Computed values

- monoclinic HfO2 in No. 14, pair made of a Sr dopant on a Hf site and a Nb dopant on a Hf site (Sr_Hf–Nb_Hf), charge 0, spin 1/2, about C1 symmetry, nucleus: Nb with 7 O at 1.83 to 2.27 Å, part of the defect, 3.87 Å from the atom with the most spin: DD-PBE0 on HSE06 geometries (remark: this charge is never the stable one) Voronoi atomic spin population ρ 0.000 electrons
- 4H-SiC, pair made of a Cl dopant on a C site and a C antisite on the Si site (Cl_C–C_Si), 4H polytype, charge +2, spin 1/2, on the hexagonal site of Si and the quasi-cubic site of C, about Cs symmetry, nucleus: C with 3 C at 1.56 to 1.57 Å, part of the defect and with the most spin: r²SCAN on HSE06 geometries Voronoi atomic spin population ρ 0.580 electrons